compound, space group, case, method, result, experiment
SiTeS4, "C2/m, no. 12", -, r2SCAN+rVV10, mass per unit volume 3.28 g cm⁻³; decomposition energy ΔE_d (compound minus competing phases) 95 meV atom⁻¹; cohesive energy (E_coh) 3.55 eV per atom, -
BeCo7Si3, "R3m, no. 160", -, DFT (PBEsol), mass per unit volume 7.62 g cm⁻³; decomposition energy ΔE_d (compound minus competing phases) 84 meV atom⁻¹; total density of states (TDOS) at E_F 0.60 per eV per atom, -
ZrB3, "P-3m1, no. 164", -, r2SCAN meta-GGA, mass per unit volume 5.38 g cm⁻³; decomposition energy ΔE_d (compound minus competing phases) 95 meV atom⁻¹; cohesive energy (E_coh) 6.77 eV per atom; total density of states (TDOS) at E_F 0.15 per eV per atom, -
wurtzite zinc(II) oxide, -, -, r2SCAN meta-GGA, mass per unit volume 5.72 g cm⁻³; decomposition energy ΔE_d (compound minus competing phases) -971 meV atom⁻¹; cohesive energy (E_coh) 3.79 eV per atom, "density = 5.66 g/cm³ (zincite, 293 K), cohesive energy = 3.78 eV per atom (heats of formation)"
Ti2C3N6, "P6322, no. 182", -, r2SCAN meta-GGA, mass per unit volume 2.75 g cm⁻³; decomposition energy ΔE_d (compound minus competing phases) 202 meV atom⁻¹; cohesive energy (E_coh) 6.07 eV per atom, -
HfFeMnN3, "Imm2, no. 44", -, r2SCAN meta-GGA, mass per unit volume 9.02 g cm⁻³; decomposition energy ΔE_d (compound minus competing phases) 108 meV atom⁻¹; cohesive energy (E_coh) 5.62 eV per atom; total density of states (TDOS) at E_F 0.41 per eV per atom, -
CuAu-I-type IrMn, -, -, r2SCAN meta-GGA, mass per unit volume 15.14 g cm⁻³; decomposition energy ΔE_d (compound minus competing phases) -132 meV atom⁻¹; cohesive energy (E_coh) 5.65 eV per atom; total density of states (TDOS) at E_F 0.47 per eV per atom, -
FeO(OH)·H2O, "Cmc21, no. 36", -, r2SCAN+U+rVV10, mass per unit volume 3.12 g cm⁻³; decomposition energy ΔE_d (compound minus competing phases) 111 meV atom⁻¹, Fe(OH)3 (monoclinic): density = 3.12 g/cm³ (298 K)
InHg6AgSi4O4F24, "C2, no. 5", nonmagnetic calculation, r2SCAN meta-GGA, mass per unit volume 7.00 g cm⁻³; cohesive energy (E_coh) 3.81 eV per atom, -
CoCuRbO2, "P21, no. 4", -, r2SCAN+U, mass per unit volume 4.25 g cm⁻³, -
BaAg2Ge2, I4/mmm, -, r2SCAN meta-GGA, mass per unit volume 7.20 g cm⁻³; decomposition energy ΔE_d (compound minus competing phases) 16 meV atom⁻¹; cohesive energy (E_coh) 3.47 eV per atom; total density of states (TDOS) at E_F 0.35 per eV per atom, -
Zr2LiS3, "C2/m, no. 12", nonmagnetic calculation, r2SCAN meta-GGA, mass per unit volume 4.51 g cm⁻³; cohesive energy (E_coh) 5.36 eV per atom; total density of states (TDOS) at E_F 0.17 per eV per atom, -
ScCaCCl, "P63mc, no. 186", -, r2SCAN meta-GGA, mass per unit volume 2.79 g cm⁻³; decomposition energy ΔE_d (compound minus competing phases) 114 meV atom⁻¹; cohesive energy (E_coh) 4.99 eV per atom, -
Tc3Li6N6HF2, "P63/mmc, no. 194", -, HSE06 hybrid DFT, mass per unit volume 4.96 g cm⁻³; decomposition energy ΔE_d (compound minus competing phases) 18 meV atom⁻¹, -
HgAg2Cs2As2, "C2/m, no. 12", nonmagnetic calculation, r2SCAN+rVV10, mass per unit volume 5.11 g cm⁻³; cohesive energy (E_coh) 2.44 eV per atom, -
Sn2Ge, P-1, -, r2SCAN meta-GGA, mass per unit volume 5.56 g cm⁻³; decomposition energy ΔE_d (compound minus competing phases) 30 meV atom⁻¹; cohesive energy (E_coh) 3.44 eV per atom; total density of states (TDOS) at E_F 0.01 per eV per atom, -